{"compound": "amorphous InGaZnO4 cooled from the melt at 270 K/ps", "system": "In atom (bonded to 6 O at 2.09 to 2.35 Å), sample 1, generated by quenching, no defect introduced", "method": "r²SCAN with semicore states", "remark": "such values missed their lab check, which had only other elements; a learned potential made the glass", "¹¹⁵In C_Q [MHz]": 142}